DD-RSH-CAM predicts that Mg5(PO4)3F (space group P6_3/m) has a calculated band gap of 9.86 eV. r²SCAN gives Mg3Zn2Ga3 (space group Pmmm) a calculated band gap of 0.00 eV. HSE06 predicts that Li3GaSiO5 (space group Pna21) has a calculated band gap of 5.74 eV. HSE06 gives Cu6ZnFe2Sn3S12 (space group I-4) a calculated band gap of 1.39 eV. HSE06 predicts that YZrO3 (space group C2) has a calculated band gap of 1.20 eV. HSE06 gives Sc3SbTe3 (space group I4_132) a calculated band gap of 0.00 eV. r2SCAN+rVV10 predicts that PdSnSe3 (space group C2/m) has a calculated band gap of 0.81 eV. DD-r2SCANH with spin-orbit coupling gives CdGaAsS (space group R3m) a calculated band gap of 1.56 eV. HSE06 gives Rb2NaMoCl6 (space group Fm-3m) a calculated band gap of 3.57 eV. HSE06 gives SrC2O2N2 (space group R3c) a calculated band gap of 5.38 eV. r²SCAN gives La2ZnO4 (space group Cmce) a calculated band gap of 2.05 eV. r²SCAN gives Mg2OsH6 (space group Fm-3m) a calculated band gap of 3.83 eV.